Q: What does DFT (r2SCAN) give for a W interstitial (W_i) in YAG (yttrium aluminum garnet) (space group Ia-3d)?
A: The Q_Bader(W), q = +6 is 3.08 e, the Q_Bader(W), q = +5 is 2.71 e, the Q_Bader(W), q = +4 is 2.33 e, the Q_Bader(W), q = +1 is 1.36 e and the Q_Bader(W), q = 0 is 1.17 e.

Task: estimate the DFT (r2SCAN) result for W replacing Ge (W_Ge) in zinc-blende GeSi.
Answer: Q_Bader(W), q = 0 0.23 e, Q_Bader(W), q = -1 0.14 e and Q_Bader(W), q = -2 0.01 e

Q: What does DFT (r2SCAN) give for W replacing Ca (W_Ca) in cubic calcium fluoride?
A: The Q_Bader(W), q = +4 is 3.56 e, the Q_Bader(W), q = +3 is 3.16 e, the Q_Bader(W), q = +2 is 2.71 e, the Q_Bader(W), q = +1 is 2.18 e and the Q_Bader(W), q = 0 is 1.54 e.

Task: estimate the DFT (r2SCAN) result for a W interstitial (W_i) in hexagonal germanium oxide.
Answer: Q_Bader(W), q = +4 3.02 e and Q_Bader(W), q = +2 3.05 e

Task: estimate the DFT (r2SCAN) result for a W interstitial (W_i) in rhombohedral aluminum trifluoride (remark: this charge state isn't settled).
Answer: Q_Bader(W), q = -1 -0.36 e and Q_Bader(W), q = -2 -0.94 e

Q: What does DFT (r2SCAN) give for interstitial W in InAl7N8 (space group Cm) (an ordered alloy)?
A: The Q_Bader(W), q = +6 is 2.50 e, the Q_Bader(W), q = +5 is 2.10 e, the Q_Bader(W), q = +2 is 0.85 e, the Q_Bader(W), q = +1 is 0.29 e and the Q_Bader(W), q = 0 is -0.21 e.